DFT results

the gas-phase dissociative electron attachment e⁻ + TaCl4(OCH2CF3) → TaCl4⁻ + OCH2CF3 was studied in PBE0-D3(BJ)//ωB97X-D3(BJ) (remark: not checked against measurements; a ground state's spin is unsure), where its thermochemical onset at 0 K equals 2.10 eV. the gas-phase dissociative ionization e⁻ + GeCl2(OiPr) → GeCl2⁺ + OiPr + 2 e⁻ was studied in ωB97M-V//ωB97X-D3(BJ) (remark: not checked against measurements), where its thermochemical onset at 0 K equals 11.83 eV. the gas-phase ion-pair formation e⁻ + SeCl(NHMe) → SeCl⁻ + NHMe⁺ (rearranged) + e⁻ was studied in B2GP-PLYP-D3(BJ)//ωB97X-D3(BJ) (remark: not checked against measurements), where its thermochemical onset at 0 K equals 6.06 eV. the gas-phase dissociative electron attachment e⁻ + SiFI → SiF + I⁻ was studied in r2SCAN-D4//ωB97X-D3(BJ) (remark: not checked against measurements), where its thermochemical onset at 0 K equals 0.13 eV. Within ωB97M-V//ωB97X-D3(BJ), the gas-phase dissociative ionization e⁻ + MoMeCl5 → MoCl5⁺ + CH3 + 2 e⁻ (remark: not checked against measurements) is found to have a thermochemical onset at 0 K of 9.78 eV. the formation of the CH2⁺/F⁻ ion pair in electron collisions with free CH2F molecules was studied in CCSD(T)//ωB97X-D3(BJ) (remark: not checked against measurements), where its thermochemical onset at 0 K equals 12.08 eV. Within r2SCAN-D4//ωB97X-D3(BJ), the gas-phase dissociative ionization e⁻ + ZnCl2(NMe3) → ZnCl2 + NMe3⁺ + 2 e⁻ (remark: not checked against measurements) is found to have a thermochemical onset at 0 K of 8.55 eV. the gas-phase reaction e + SbHF2 → SbHF + F⁺ + 2e was studied in B2GP-PLYP-D3(BJ)//ωB97X-D3(BJ) (remark: not checked against measurements), where its thermochemical onset at 0 K equals 21.98 eV. Within B2GP-PLYP-D3(BJ)//ωB97X-D3(BJ), the gas-phase ion-pair formation e⁻ + SnH3(OiPr) → SnH2(OiPr)⁺ + H⁻ + e⁻ (remark: not checked against measurements) is found to have a thermochemical onset at 0 K of 9.61 eV. Within PBE0-D3(BJ)//ωB97X-D3(BJ), the gas-phase dissociative ionization e⁻ + WCl3Br → WCl2Br + Cl⁺ + 2 e⁻ (remark: not checked against measurements) is found to have a thermochemical onset at 0 K of 16.84 eV. Within r2SCAN-D4//ωB97X-D3(BJ), the Mn(CO) + Cl⁻ channel of DEA to gaseous MnCl(CO) (remark: not checked against measurements; a ligand is only loosely held, with no true bond) is found to have a thermochemical onset at 0 K of 1.48 eV. the gas-phase dissociative electron attachment e⁻ + Ta(NtBu)(NEtMe)3 → Ta(NtBu)(NEtMe)2⁻ + NEtMe was studied in PBE0-D3(BJ)//ωB97X-D3(BJ) (remark: not checked against measurements), where its thermochemical onset at 0 K equals 3.45 eV.